DFT results

Bi2HfSrSb4 (P4/mmm, #123), 1 GPa; LDA (VWN) (remark: doubtful: the k-mesh, or the interpolation on it, may be too coarse); DOS at the Fermi level: 0.725 states/eV per atom
GaAuSb (P4/nmm); r2SCAN+rVV10; DOS at the Fermi level: 0.498 states/eV per atom
CoIrSi2 (Pmn2_1, #31); PBE; DOS at the Fermi level: 0.439 states/eV per atom
Al3Sb (I4/mmm, #139); r²SCAN; DOS at the Fermi level: 0.459 states/eV per atom; avg. Fermi velocity vF: 12.42 10⁵ m/s
L12 Pt3In (Pm-3m), +1.6% biaxial strain in the (111) plane, other dimensions held; LDA; DOS at the Fermi level: 0.821 states/eV per atom; avg. Fermi velocity vF: 3.806 10⁵ m/s; ΔE vs. the undeformed cell: 13.05 meV atom⁻¹; direction-averaged in-plane stress σip (positive for tension): 7.934 GPa
rock-salt zirconium mononitride (Fm-3m, #225), +2% axial strain in the [001] direction; PW91; DOS at the Fermi level: 0.345 states/eV per atom; avg. Fermi velocity vF: 9.896 10⁵ m/s; ΔE vs. the undeformed cell: 6.923 meV atom⁻¹; tension-positive uniaxial stress: 8.856 GPa
Ta4C3N (Fmm2, #42), strained +1.12% in shear between [100] and [010]; PBEsol; DOS at the Fermi level: 0.618 states/eV per atom; ΔE vs. the undeformed cell: 0.580 meV atom⁻¹; shear component of the stress tensor: 1.489 GPa
indium(III) antimonide (InSb) (P6_3/mmc, #194); PBEsol; DOS at the Fermi level: 0.490 states/eV per atom; avg. Fermi velocity vF: 9.044 10⁵ m/s; energy relative to zinc blende: 107.8 meV atom⁻¹
ordered CoGa0.6Al0.4 (R-3m, #166); PBEsol; DOS at the Fermi level: 0.581 states/eV per atom
Sn4CuAu3 (P-3m1), -2% biaxial strain in the (0001) plane; PBE+D3; DOS at the Fermi level: 0.354 states/eV per atom
TiWO4 (Cmmm, #65), +2.25% axial strain along [001] at fixed cross-section; PBE; DOS at the Fermi level: 0.687 states/eV per atom; ΔE vs. the undeformed cell: 6.175 meV atom⁻¹; tension-positive uniaxial stress: 7.697 GPa
TaBiMg2N4 (I-4m2, #119); SCAN; DOS at the Fermi level: 0.089 states/eV per atom
B2 FeCo (Pm-3m, #221); PBE; DOS at the Fermi level: 0.734 states/eV per atom; avg. Fermi velocity vF: 3.410 10⁵ m/s; spin polarisation near the Fermi level: -60.78 %; highest spin magnetic moment among all atomic sites: 2.809 μB; relative total energy (Imma phase taken as zero): -24.13 meV atom⁻¹ [experiment: ordered moment 2.9 μB (for Fe, ordered alloy, neutron diffraction and magnetometer)]
TiMoSe4 (P-6m2), at 6 GPa; LDA (VWN); DOS at the Fermi level: 0.282 states/eV per atom
TaTi (Cmmm, #65), (010) plane strained biaxially by +1%, remaining dimensions unchanged; LDA; DOS at the Fermi level: 1.896 states/eV per atom; avg. Fermi velocity vF: 3.384 10⁵ m/s
ScGe2InTe5 (P3m1, #156); PBE; DOS at the Fermi level: 0.131 states/eV per atom
TiCoCu2 (P4mm), +1.5% biaxial strain in the (001) plane, other dimensions held; PBE; DOS at the Fermi level: 0.521 states/eV per atom; avg. Fermi velocity vF: 3.231 10⁵ m/s; ΔE vs. the undeformed cell: 4.701 meV atom⁻¹
Pt3FeCo4 (I4/mmm, #139), (001) plane strained biaxially by +3%, remaining dimensions unchanged; PBEsol; DOS at the Fermi level: 1.207 states/eV per atom; highest spin magnetic moment among all atomic sites: 2.956 μB; direction-averaged in-plane stress σip (positive for tension): 13.86 GPa
Mg2BiVN4 (I-4m2), on the lattice of Mg2BiNbN4; SCAN; DOS at the Fermi level: 0.316 states/eV per atom
NbZrN2 (I4_1/amd, #141), biaxially strained by +1% in the (001) plane; optB88-vdW; DOS at the Fermi level: 0.459 states/eV per atom
CuPt-ordered In0.5Ga0.5Sb; PBEsol; DOS at the Fermi level: 0.013 states/eV per atom
Hf3NbC4 (Pm-3m), at 4 GPa; r²SCAN (remark: doubtful); DOS at the Fermi level: 0.175 states/eV per atom
HgTi3 (Pm-3m, #221); WC; DOS at the Fermi level: 1.145 states/eV per atom
CrBN2 (P-6m2); r2SCAN+rVV10; DOS at the Fermi level: 0.381 states/eV per atom; avg. Fermi velocity vF: 4.187 10⁵ m/s; spin polarisation near the Fermi level: -37.05 %; highest spin magnetic moment among all atomic sites: 2.080 μB
InAgPdCo (F-43m, #216), 4 GPa; PBE; DOS at the Fermi level: 2.003 states/eV per atom; avg. Fermi velocity vF: 1.495 10⁵ m/s; spin polarisation near the Fermi level: -82.33 %; highest spin magnetic moment among all atomic sites: 1.664 μB
Zn2AlPtEu (Imm2, #44); PBEsol; DOS at the Fermi level: 0.721 states/eV per atom; spin polarisation near the Fermi level: 33.08 %; highest spin magnetic moment among all atomic sites: 6.647 μB
SnGe (C2/m), +0.75% biaxial strain in the (001) plane; optB86b-vdW; DOS at the Fermi level: 0.524 states/eV per atom; ΔE vs. the undeformed cell: 0.849 meV atom⁻¹; direction-averaged in-plane stress σip (positive for tension): 0.815 GPa
SnTi3 (Pm-3m, #221); revPBE; DOS at the Fermi level: 1.224 states/eV per atom; avg. Fermi velocity vF: 1.906 10⁵ m/s
VWGeSi3 (P4mm, #99); SCAN; DOS at the Fermi level: 0.309 states/eV per atom
FeCoZnSi (F-43m); PBE; DOS at the Fermi level: 1.210 states/eV per atom; avg. Fermi velocity vF: 2.053 10⁵ m/s; spin polarisation near the Fermi level: -71.13 %; highest spin magnetic moment among all atomic sites: 2.445 μB
Pb2Si2Ge3C (Fmm2, #42); rev-vdW-DF2; DOS at the Fermi level: 0.347 states/eV per atom
Zn2Ru3FeSi2 (I4mm, #107); PBE; DOS at the Fermi level: 0.818 states/eV per atom; spin polarisation near the Fermi level: -55.57 %; highest spin magnetic moment among all atomic sites: 1.709 μB